First-principles data

| crystal | symmetry | system | method | remark | result |
|---|---|---|---|---|---|
| extra Mn atom in fluorosilicate glass (SiOF) with 7% F | - | charge +2, mean over cells' lowest sites | r2SCAN | this method missed its lab check; the glass is a bond-switching model | distance from Mn to its nearest atom 2.13 Å |
| Si | Fd-3m | interstitial Mn at the perfect 60° dislocation, Burgers vector 1/2⟨110⟩, line along ⟨110⟩, glide plane (111), core structure: glide set, with a 5/7 ring and its core atoms paired along the line, one defect per 15.4 Å of line | r2SCAN | - | distance from Mn to its nearest atom (in the bulk, charge +1) 2.42 Å; Löwdin charge of Mn (in the bulk, charge +1) 0.80 e; Hirshfeld moment of Mn (in the bulk, charge +1) 3.27 μB |
| GaAs | F-43m, No. 216 | substitutional Mn on the Ga site at the Ga-core vacancy-type Frank partial, Burgers vector 1/3⟨111⟩, line along ⟨110⟩, fault plane (111), lowest core structure found, one defect per 16.0 Å of line | r2SCAN | - | distance from Mn to its nearest atom (at the core, charge -1) 2.54 Å; Löwdin charge of Mn (at the core, charge -1) 1.08 e; Hirshfeld moment of Mn (at the core, charge -1) 4.47 μB; distance of its best site from the core's centre (charge -1) 5.4 Å; excess Voronoi volume of its best site in the clean core (charge -1) 13.6 % |